First-principles data

formula  system  method  remark  core-level O 1s binding energy (from the vacuum level of the adsorbate-free surface, calibrated to one measured line) [eV]  core-level O 1s binding-energy shift (relative to the substrate's own line) [eV]
SiO₂(101) (α-cristobalite, single SiOH: 4.9 nm⁻²)  surface O atom (bonded to H and Si, and to Hf of the adsorbate; level with the adsorbate-free surface's top heavy atom) beside the adsorbed product of the step O-HfCl(OH)2* + H2O → O-Hf(OH)3* + HCl (earlier: HfCl4 binds at O-H and loses Cl as HCl, then H2O replaces the grafted group's Cl with OH, releasing HCl (twice)), adsorption density 0.61 nm⁻²  HSE06 ΔSCF on r2SCAN+rVV10 geometries  its lab check passed, but had no case like this; the product may have lower forms  539.70  1.75
hydroxylated α-Al₂O₃(0001) termination with 15.3 μ-OH/nm²  surface O atom (bonded to 2 Al, and to Al of the adsorbate; accepting an H bond from O; 0.1 Å above the adsorbate-free surface's top heavy atom) beside the adsorbed product of the step O-H* + AlEt3 → O-AlEt2* + C2H6, adsorption density 0.73 nm⁻²  PBEsol ΔSCF on r2SCAN+rVV10 geometries  its lab check passed, but had no case like this; the product may have lower forms  534.14  -0.20
hydroxylated monoclinic HfO2(-111), with 2.3 terminal OH and 2.3 bridging OH per nm²  O atom (bonded to C, and to Hf of the surface) of intact adsorbed butanal, coverage 0.76 per nm²  HSE06 ΔSCF on r2SCAN+rVV10 geometries  its lab check passed, but had no case like this; a bond of the surface opens  535.60  0.41